First-principles data

1. Rh-for-Si substitution at one site 5.1 Å below the Si-terminated C49-TiSi2(021) surface, cell axes ordered a < c < b: rev-vdW-DF2 (remark: the real surface would probably be partly covered by its own adatoms) height of Rh above the clean surface's top atoms -5.24 Å, displacement of Rh from the lattice site 0.32 Å, distance from Rh to the nearest Si 2.48 Å, distance from Rh to the nearest Ti 2.59 Å, Bader charge of Rh -1.02 e, largest displacement of a host atom 0.20 Å
2. the aqueous cleavage of the Sc-N bond of ScF2(H2O)-NHSc(OH)2(H2O) (a cluster model of ScN) by water, 3 further explicit waters, in pure water, hydrolysis: ωB97M-V/SMD//B3LYP-D4 (remark: this method missed its lab check; includes the metal's uptake of water; the metal may hold too few waters; forms with a further bridge, which can be much lower, were left out) electronic energy of the reactant complex relative to the separated reactants -147.4 kJ/mol, electronic energy of the transition state relative to the separated reactants (Sc-N breaks and H transfer) -94.5 kJ/mol, electronic energy of the product complex relative to the separated reactants -198.8 kJ/mol